1. gas-phase electron-impact dissociative ionization ZrHF + e⁻ → H⁺ + ZrF + 2e⁻: CCSD(T)//ωB97X-D3(BJ) (remark: not checked against measurements; a ground state's spin is unsure) thermochemical threshold energy at 0 K 16.39 eV
2. gas-phase ion-pair formation e⁻ + PdCp → Pd⁺ + Cp⁻ + e⁻: r²SCAN-D4//ωB97X-D3(BJ) (remark: not checked against measurements; a structure keeps a stray imaginary mode) thermochemical threshold energy at 0 K 8.76 eV
3. gas-phase dissociative electron attachment e⁻ + Si(SiMe3)F2 → Si(SiMe3)F + F⁻: r²SCAN-D4//ωB97X-D3(BJ) (remark: not checked against measurements) thermochemical threshold energy at 0 K 2.57 eV
4. gas-phase ion-pair formation e⁻ + ZnCl(NEtMe) → ZnCl⁻ + NEtMe⁺ (rearranged) + e⁻: PBE0-D3(BJ)//ωB97X-D3(BJ) (remark: not checked against measurements) thermochemical threshold energy at 0 K 5.95 eV
5. reaction C2H5Cl(g) + e⁻ → C2H5(g) + Cl⁻(g), parent molecule: chloroethane: ωB97M-V//ωB97X-D3(BJ) (remark: not checked against measurements) thermochemical threshold energy at 0 K 0.02 eV
6. the gas-phase dissociative ionization e⁻ + IrS3 → IrS2⁺ (rearranged) + S + 2 e⁻: CCSD(T)//ωB97X-D3(BJ) (remark: not checked against measurements; a large triples correction; a ground state's spin is unsure) thermochemical threshold energy at 0 K 12.75 eV
7. the gas-phase dissociative electron attachment e⁻ + YH2(OH) → YH(OH) + H⁻: ωB97M-V//ωB97X-D3(BJ) (remark: not checked against measurements) thermochemical threshold energy at 0 K 2.33 eV
8. the gas-phase ion-pair formation e⁻ + SbO → Sb⁺ + O⁻ + e⁻: r²SCAN-D4//ωB97X-D3(BJ) (remark: not checked against measurements; an atom's spin-orbit lowering may be too small) thermochemical threshold energy at 0 K 11.63 eV
9. reaction PClBr2(g) + e⁻ → PBr2(g) + Cl⁻(g): CCSD(T)//ωB97X-D3(BJ) (remark: not checked against measurements) thermochemical threshold energy at 0 K -0.37 eV
10. gas-phase DEA reaction CoCl2(NH3) + e⁻ → CoCl(NH3)⁻ + Cl: B2GP-PLYP-D3(BJ)//ωB97X-D3(BJ) (remark: not checked against measurements; a ground state's spin is unsure) thermochemical threshold energy at 0 K 3.14 eV
11. the gas-phase dissociative ionization e⁻ + SnH(SiH3) → Sn(SiH3)⁺ + H + 2 e⁻: ωB97M-V//ωB97X-D3(BJ) (remark: not checked against measurements) thermochemical threshold energy at 0 K 9.66 eV
12. gas-phase dissociative ionization e⁻ + Ru(EtCp)Me(CO) → Ru(EtCp)Me + CO⁺ + 2 e⁻: PBE0-D3(BJ)//ωB97X-D3(BJ) (remark: not checked against measurements) thermochemical threshold energy at 0 K 16.07 eV
13. gas-phase dissociative ionization e⁻ + Hf(NMe2)(OH) → Hf(NMe2) + OH⁺ + 2 e⁻: CCSD(T)//ωB97X-D3(BJ) (remark: not checked against measurements) thermochemical threshold energy at 0 K 18.63 eV
14. gas-phase dissociative ionization e⁻ + GaMe3(C2H4) → GaMe2(C2H4) + CH3⁺ + 2 e⁻: PBE0-D3(BJ)//ωB97X-D3(BJ) (remark: not checked against measurements) thermochemical threshold energy at 0 K 12.51 eV
15. gas-phase DEA reaction MoCl4(NH2) + e⁻ → MoCl3(NH2)⁻ + Cl: CCSD(T)//ωB97X-D3(BJ) (remark: not checked against measurements; some of this molecule's thresholds have a large triples correction) thermochemical threshold energy at 0 K 0.06 eV
16. the gas-phase ion-pair formation e⁻ + Hf(NMe2)3(OEt) → Hf(NMe2)3⁺ + OEt⁻ + e⁻: B2GP-PLYP-D3(BJ)//ωB97X-D3(BJ) (remark: not checked against measurements) thermochemical threshold energy at 0 K 8.92 eV
17. the gas-phase dissociative electron attachment e⁻ + Ti(OtBu)2 → Ti(OtBu)⁻ + OtBu: B2GP-PLYP-D3(BJ)//ωB97X-D3(BJ) (remark: not checked against measurements) thermochemical threshold energy at 0 K 4.55 eV
18. formation of the SiF2I⁺/I⁻ ion pair in electron collisions with free SiF2I2 molecules: r²SCAN-D4//ωB97X-D3(BJ) (remark: not checked against measurements) thermochemical threshold energy at 0 K 8.33 eV
19. reaction GaI3(g) + e⁻ → GaI2(g) + I⁻(g): PBE0-D3(BJ)//ωB97X-D3(BJ) (remark: not checked against measurements) thermochemical threshold energy at 0 K -0.20 eV
20. gas-phase electron-impact dissociative ionization C2H6 + e⁻ → H⁺ + C2H5 + 2e⁻, parent molecule: ethane: ωB97M-V//ωB97X-D3(BJ) thermochemical threshold energy at 0 K 17.72 eV
21. OH⁺ + HfCl(OH) + 2e⁻ fragmentation channel of gas-phase HfCl(OH)2 under electron impact: ωB97M-V//ωB97X-D3(BJ) (remark: not checked against measurements; the spin-orbit correction may lower a closed shell slightly too much) thermochemical threshold energy at 0 K 18.42 eV
22. gas-phase DEA reaction RuF2Cl2 + e⁻ → RuF2Cl⁻ + Cl: PBE0-D3(BJ)//ωB97X-D3(BJ) (remark: not checked against measurements; a ground state's spin is unsure) thermochemical threshold energy at 0 K -0.77 eV
23. gas-phase dissociative electron attachment e⁻ + Cu(OH)(dmap) → Cu(OH) + dmap⁻, dmap: 1-dimethylamino-2-propoxo: r²SCAN-D4//ωB97X-D3(BJ) (remark: not checked against measurements) thermochemical threshold energy at 0 K 1.82 eV
24. the gas-phase dissociative ionization e⁻ + BCl(OtBu) → BCl + OtBu⁺ (rearranged) + 2 e⁻: CCSD(T)//ωB97X-D3(BJ) (remark: not checked against measurements) thermochemical threshold energy at 0 K 10.05 eV
25. gas-phase electron-impact dissociative ionization SnCl3(NCO) + e⁻ → Cl⁺ + SnCl2(NCO) + 2e⁻: r²SCAN-D4//ωB97X-D3(BJ) (remark: not checked against measurements) thermochemical threshold energy at 0 K 16.51 eV
26. gas-phase dissociative ionization e⁻ + SiMe2(NH2) → SiMe(NH2) + CH3⁺ + 2 e⁻: ωB97M-V//ωB97X-D3(BJ) (remark: not checked against measurements) thermochemical threshold energy at 0 K 11.70 eV
27. the gas-phase dissociative ionization e⁻ + CH2=CF → C2HF⁺ + H + 2 e⁻, parent molecule: 1-fluorovinyl radical: r²SCAN-D4//ωB97X-D3(BJ) (remark: not checked against measurements) thermochemical threshold energy at 0 K 13.31 eV
28. the gas-phase dissociative electron attachment e⁻ + SnMe2Br → SnMe2⁻ + Br: CCSD(T)//ωB97X-D3(BJ) (remark: not checked against measurements) thermochemical threshold energy at 0 K 1.62 eV
29. formation of the IrBr4⁺/O⁻ ion pair in electron collisions with free IrOBr4 molecules: r²SCAN-D4//ωB97X-D3(BJ) (remark: not checked against measurements) thermochemical threshold energy at 0 K 10.45 eV
30. reaction CH2FCH=CH2(g) + e⁻ → CH2FCCH2(g) + H⁺(g) + 2e⁻, parent molecule: 3-fluoropropene: PBE0-D3(BJ)//ωB97X-D3(BJ) thermochemical threshold energy at 0 K 18.11 eV
31. the gas-phase dissociative ionization e⁻ + TiCp(OMe)2 → TiCp(OMe)⁺ + OCH3 + 2 e⁻: B2GP-PLYP-D3(BJ)//ωB97X-D3(BJ) (remark: not checked against measurements) thermochemical threshold energy at 0 K 10.38 eV
32. the gas-phase dissociative ionization e⁻ + ZnH(CF3) → ZnH + CF3⁺ + 2 e⁻: PBE0-D3(BJ)//ωB97X-D3(BJ) (remark: not checked against measurements) thermochemical threshold energy at 0 K 12.04 eV